## unsupported (111) nanosheet comprising 5 cationic layers of orthorhombic Pca21-ZrO2, bulk P ∥ c, 1 × [substitutional N_O on the +P face, H⁺(ads) on the −P face] per 46 Å² cell
r²SCAN+rVV10 results
remark: not checked against measurements
interlayer relaxation between cation layers 1 and 2 relative to the bulk (numbered from the positive polar surface): -1.1 %
interlayer relaxation between cation layers 2 and 3 relative to the bulk (numbered from the positive polar surface): 0.1 %
interlayer relaxation between cation layers 3 and 4 relative to the bulk (numbered from the positive polar surface): 0.2 %
interlayer relaxation between cation layers 4 and 5 relative to the bulk (numbered from the positive polar surface): -0.4 %

## free-standing (110)-oriented film of polar orthorhombic HfO2 (Pmn21, 5 cation layers thick), indexed in a 3.4 × 5.1 × 3.8 Å basis, double-sided H2O adsorption, 4 per side per 47 Å² cell
r²SCAN+rVV10 results
remark: not checked against measurements
interlayer relaxation between cation layers 1 and 2 relative to the bulk (numbered from the surface, averaged over both faces): -0.6 %
interlayer relaxation between cation layers 2 and 3 relative to the bulk (numbered from the surface, averaged over both faces): 0.1 %